Task: estimate the r2SCAN+rVV10 result for Rh2Te2IBr (Cm, no. 8) (at 600 K).
Answer: κL along a 1.3 W m⁻¹ K⁻¹, LTC along the b-axis 5.3 W m⁻¹ K⁻¹ and κph ∥ c 3.8 W m⁻¹ K⁻¹

Q: What does DFT (r2SCAN) give for SrAs2O6 (P63/mcm) (at 600 K)?
A: The κL is 7.3 W m⁻¹ K⁻¹, the lattice thermal conductivity without isotope scattering is 7.3 W m⁻¹ K⁻¹, the κL at 100 nm grain size is 5.6 W m⁻¹ K⁻¹, the thermal diffusivity of the lattice is 2.4 mm²/s, the CV/V is 3.00 MJ/(m³ K) and the heat-capacity-weighted anharmonic linewidth (% of frequency) is 2.1.

Q: What does DFT (r2SCAN) give for Dy3GaO6 (Cmc2_1, no. 36) (at 300 K)?
A: The κL is 5.9 W m⁻¹ K⁻¹, the lattice thermal conductivity without isotope scattering is 5.9 W m⁻¹ K⁻¹, the κL at 100 nm grain size is 3.5 W m⁻¹ K⁻¹, the thermal diffusivity of the lattice is 2.4 mm²/s, the CV/V is 2.49 MJ/(m³ K) and the heat-capacity-weighted anharmonic linewidth (% of frequency) is 1.8.

Task: estimate the r2SCAN+U result for Sr2CoInO5 (Cmc2_1, no. 36) (at 300 K).
Answer: κL along a 4.8 W m⁻¹ K⁻¹, LTC along the b-axis 2.2 W m⁻¹ K⁻¹ and κph ∥ c 2.3 W m⁻¹ K⁻¹

Task: estimate the DFT (r2SCAN) result for Gd2ZrO5 (Cmcm) (at 600 K).
Answer: κL 4.4 W m⁻¹ K⁻¹, lattice thermal conductivity without isotope scattering 4.4 W m⁻¹ K⁻¹, κL at 100 nm grain size 3.3 W m⁻¹ K⁻¹, thermal diffusivity of the lattice 1.8 mm²/s, CV/V 2.41 MJ/(m³ K) and heat-capacity-weighted anharmonic linewidth (% of frequency) 4.8

Q: What does r2SCAN+U give for FeTaO4 (P2/c, no. 13) (at 600 K)?
A: The κL is 4.6 W m⁻¹ K⁻¹, the lattice thermal conductivity without isotope scattering is 4.6 W m⁻¹ K⁻¹, the κL at 100 nm grain size is 3.6 W m⁻¹ K⁻¹, the thermal diffusivity of the lattice is 1.3 mm²/s, the CV/V is 3.49 MJ/(m³ K) and the heat-capacity-weighted anharmonic linewidth (% of frequency) is 4.2.

Task: estimate the DFT (r2SCAN) result for Sc2Se2S (C2/m) (at 600 K).
Answer: κL 2.2 W m⁻¹ K⁻¹, lattice thermal conductivity without isotope scattering 2.2 W m⁻¹ K⁻¹, κL at 100 nm grain size 1.8 W m⁻¹ K⁻¹, thermal diffusivity of the lattice 1.3 mm²/s, CV/V 1.75 MJ/(m³ K) and heat-capacity-weighted anharmonic linewidth (% of frequency) 3.6

Task: estimate the DFT (r2SCAN) result for baddeleyite-type ScOF (at 600 K).
Answer: κL along a 3.3 W m⁻¹ K⁻¹, LTC along the b-axis 4.4 W m⁻¹ K⁻¹ and κph ∥ c 5.0 W m⁻¹ K⁻¹

Task: estimate the DFT (r2SCAN) result for Eu2GeOsO8 (C2, no. 5) (at 300 K).
Answer: κL 3.8 W m⁻¹ K⁻¹, lattice thermal conductivity without isotope scattering 3.8 W m⁻¹ K⁻¹, κL at 100 nm grain size 2.7 W m⁻¹ K⁻¹, thermal diffusivity of the lattice 1.5 mm²/s, CV/V 2.52 MJ/(m³ K) and heat-capacity-weighted anharmonic linewidth (% of frequency) 1.9

Task: estimate the r2SCAN+rVV10 result for GaSCl (Pmn21) (at 300 K).
Answer: κL 3.3 W m⁻¹ K⁻¹, lattice thermal conductivity without isotope scattering 3.4 W m⁻¹ K⁻¹, κL at 100 nm grain size 2.7 W m⁻¹ K⁻¹, thermal diffusivity of the lattice 2.1 mm²/s, CV/V 1.59 MJ/(m³ K) and heat-capacity-weighted anharmonic linewidth (% of frequency) 1.5

Q: What does DFT (r2SCAN) give for CaZrGeO5 (P-1) (at 300 K)?
A: The κL is 2.8 W m⁻¹ K⁻¹, the lattice thermal conductivity without isotope scattering is 2.8 W m⁻¹ K⁻¹, the κL at 100 nm grain size is 2.4 W m⁻¹ K⁻¹, the thermal diffusivity of the lattice is 1.2 mm²/s, the CV/V is 2.37 MJ/(m³ K) and the heat-capacity-weighted anharmonic linewidth (% of frequency) is 3.5.

Task: estimate the DFT (r2SCAN) result for Mg2B24C (P-4n2) (at 600 K).
Answer: κL 6.0 W m⁻¹ K⁻¹, lattice thermal conductivity without isotope scattering 6.3 W m⁻¹ K⁻¹, κL at 100 nm grain size 5.0 W m⁻¹ K⁻¹, thermal diffusivity of the lattice 1.4 mm²/s, CV/V 4.36 MJ/(m³ K) and heat-capacity-weighted anharmonic linewidth (% of frequency) 1.4

Task: estimate the DFT (r2SCAN) result for t-LaVO4 (at 300 K).
Answer: κL along a 7.1 W m⁻¹ K⁻¹, LTC along the b-axis 7.1 W m⁻¹ K⁻¹ and κph ∥ c 9.9 W m⁻¹ K⁻¹

Q: What does r2SCAN+rVV10 give for CdIn4Sb4Se (R3m, no. 160) (at 300 K)?
A: The κL is 6.6 W m⁻¹ K⁻¹, the lattice thermal conductivity without isotope scattering is 6.6 W m⁻¹ K⁻¹, the κL at 100 nm grain size is 2.9 W m⁻¹ K⁻¹, the thermal diffusivity of the lattice is 5.5 mm²/s, the CV/V is 1.20 MJ/(m³ K) and the heat-capacity-weighted anharmonic linewidth (% of frequency) is 1.7.

Q: What does r2SCAN+U give for BiFeSbO6 (P-3, no. 147) (at 600 K)?
A: The κL along a is 3.1 W m⁻¹ K⁻¹, the LTC along the b-axis is 3.1 W m⁻¹ K⁻¹ and the κph ∥ c is 2.5 W m⁻¹ K⁻¹.

Q: What does r2SCAN+rVV10 give for SrCa5Se6 (C2/m, no. 12) (at 300 K)?
A: The κL is 9.1 W m⁻¹ K⁻¹, the lattice thermal conductivity without isotope scattering is 9.6 W m⁻¹ K⁻¹, the κL at 100 nm grain size is 5.4 W m⁻¹ K⁻¹, the thermal diffusivity of the lattice is 6.1 mm²/s, the CV/V is 1.49 MJ/(m³ K) and the heat-capacity-weighted anharmonic linewidth (% of frequency) is 0.82.

Q: What does DFT (r2SCAN) give for Ba2Bi2Si4O13 (C2/c, no. 15) (at 600 K)?
A: The κL along a is 0.98 W m⁻¹ K⁻¹, the LTC along the b-axis is 1.1 W m⁻¹ K⁻¹ and the κph ∥ c is 1.4 W m⁻¹ K⁻¹.

Task: estimate the DFT (r2SCAN) result for Gd3AlVS7 (P63) (at 600 K).
Answer: κL along a 0.87 W m⁻¹ K⁻¹, LTC along the b-axis 0.87 W m⁻¹ K⁻¹ and κph ∥ c 1.5 W m⁻¹ K⁻¹

Q: What does r2SCAN+U give for NiCoMnF6 (P4_2nm, no. 102) (at 300 K)?
A: The κL is 7.7 W m⁻¹ K⁻¹, the lattice thermal conductivity without isotope scattering is 7.8 W m⁻¹ K⁻¹, the κL at 100 nm grain size is 5.9 W m⁻¹ K⁻¹, the thermal diffusivity of the lattice is 2.6 mm²/s, the CV/V is 2.97 MJ/(m³ K) and the heat-capacity-weighted anharmonic linewidth (% of frequency) is 2.3.

Q: What does r2SCAN+rVV10 give for RbAuS (Cmcm, no. 63) (at 300 K)?
A: The κL along a is 1.7 W m⁻¹ K⁻¹, the LTC along the b-axis is 0.83 W m⁻¹ K⁻¹ and the κph ∥ c is 1.4 W m⁻¹ K⁻¹.

Q: What does r2SCAN+U give for MgMn2(BO3)2 (R-3, no. 148) (at 600 K)?
A: The κL is 2.4 W m⁻¹ K⁻¹, the lattice thermal conductivity without isotope scattering is 2.5 W m⁻¹ K⁻¹, the κL at 100 nm grain size is 2.2 W m⁻¹ K⁻¹, the thermal diffusivity of the lattice is 0.66 mm²/s, the CV/V is 3.64 MJ/(m³ K) and the heat-capacity-weighted anharmonic linewidth (% of frequency) is 5.9.

Q: What does r2SCAN+rVV10 give for hexagonal Sb2Te (P-3m1) (at 600 K) (remark: Its ground state's k-mesh showed a gap that its calculated bands lack, so these runs had an insulator's smearing and k-points, and their numbers may be far off; metallic, and in good metals electrons carry most of the heat; the lattice part leaves out scattering by electrons, so may be too high)?
A: The κL along a is 1.2 W m⁻¹ K⁻¹ and the LTC along the b-axis is 1.2 W m⁻¹ K⁻¹.

Task: estimate the DFT (r2SCAN) result for BiMg2ScO6 (R3) (at 600 K).
Answer: κL along a 4.3 W m⁻¹ K⁻¹, LTC along the b-axis 4.3 W m⁻¹ K⁻¹ and κph ∥ c 4.4 W m⁻¹ K⁻¹

Task: estimate the DFT (r2SCAN) result for BaLaCuO2(BO3) (P4bm, no. 100) (at 300 K).
Answer: κL 2.5 W m⁻¹ K⁻¹, lattice thermal conductivity without isotope scattering 2.5 W m⁻¹ K⁻¹, κL at 100 nm grain size 2.0 W m⁻¹ K⁻¹, thermal diffusivity of the lattice 1.0 mm²/s, CV/V 2.44 MJ/(m³ K) and heat-capacity-weighted anharmonic linewidth (% of frequency) 3.8

Task: estimate the DFT (r2SCAN) result for Ca3InN3 (Cmcm, no. 63) (at 600 K).
Answer: κL along a 2.8 W m⁻¹ K⁻¹, LTC along the b-axis 2.4 W m⁻¹ K⁻¹ and κph ∥ c 3.0 W m⁻¹ K⁻¹

Q: What does DFT (r2SCAN) give for B6O (Cmcm, no. 63) (at 600 K)?
A: The κL is 61 W m⁻¹ K⁻¹, the lattice thermal conductivity without isotope scattering is 66 W m⁻¹ K⁻¹, the κL at 100 nm grain size is 29 W m⁻¹ K⁻¹, the thermal diffusivity of the lattice is 14 mm²/s, the CV/V is 4.31 MJ/(m³ K) and the heat-capacity-weighted anharmonic linewidth (% of frequency) is 0.37.

Task: estimate the r2SCAN+U+rVV10 result for HfVBr6 (P-31m, no. 162) (at 600 K).
Answer: κL 1.1 W m⁻¹ K⁻¹, lattice thermal conductivity without isotope scattering 1.1 W m⁻¹ K⁻¹, κL at 100 nm grain size 0.95 W m⁻¹ K⁻¹, thermal diffusivity of the lattice 0.83 mm²/s, CV/V 1.37 MJ/(m³ K) and heat-capacity-weighted anharmonic linewidth (% of frequency) 5.6

Q: What does DFT (r2SCAN) give for Ga3VO7 (R3m) (at 300 K)?
A: The κL along a is 4.1 W m⁻¹ K⁻¹, the LTC along the b-axis is 4.1 W m⁻¹ K⁻¹ and the κph ∥ c is 4.0 W m⁻¹ K⁻¹.

Q: What does r2SCAN+U give for NiPt2O6 (P-31m, no. 162) (at 600 K) (remark: metallic, and in good metals electrons carry most of the heat; the lattice part leaves out scattering by electrons, so may be too high)?
A: The κL along a is 12 W m⁻¹ K⁻¹, the LTC along the b-axis is 12 W m⁻¹ K⁻¹ and the κph ∥ c is 5.0 W m⁻¹ K⁻¹.

Q: What does r2SCAN+rVV10 give for GeAsP (P2_1, no. 4) (at 600 K)?
A: The κL is 6.9 W m⁻¹ K⁻¹, the lattice thermal conductivity without isotope scattering is 7.0 W m⁻¹ K⁻¹, the κL at 100 nm grain size is 3.5 W m⁻¹ K⁻¹, the thermal diffusivity of the lattice is 3.8 mm²/s, the CV/V is 1.79 MJ/(m³ K) and the heat-capacity-weighted anharmonic linewidth (% of frequency) is 1.3.

Task: estimate the DFT (r2SCAN) result for ZnGeN2 (P2_1/c, no. 14) (at 600 K).
Answer: κL along a 15 W m⁻¹ K⁻¹, LTC along the b-axis 17 W m⁻¹ K⁻¹ and κph ∥ c 19 W m⁻¹ K⁻¹

Task: estimate the DFT (r2SCAN) result for Zr2RuPdSb2 (I-42d) (at 600 K).
Answer: κL 6.5 W m⁻¹ K⁻¹, lattice thermal conductivity without isotope scattering 6.6 W m⁻¹ K⁻¹, κL at 100 nm grain size 4.7 W m⁻¹ K⁻¹, thermal diffusivity of the lattice 3.4 mm²/s, CV/V 1.93 MJ/(m³ K) and heat-capacity-weighted anharmonic linewidth (% of frequency) 0.82